Simulation summary

r²SCAN predicts that a Na-on-Sc substitution in ordered Sc0.125Al0.875N (Cm) (chemically ordered alloy) has a number of unpaired electrons in the -1 charge state of 1 and a number of unpaired electrons in the -2 charge state of 0.0.